First-principles data

When a neutral As antisite on the Ga site (AsGa) (site 6 of 6) in Ga$_{6}$PAs$_{4}$Sb (Cm) (pure-element reservoirs, 36-atom supercell) is calculated with OFR2 (remark: doubtful: it includes the strain energy of another functional's geometry), the defect formation enthalpy ΔH$_{f}$ is 1.98 eV.

We ran GGA-PBEsol on PtPdTe$_{2}$Se$_{2}$(010) surface (Pc) (6.5 Å slab) and found that its E$_{vac}$ − E$_{VBM}$ is 4.95 eV.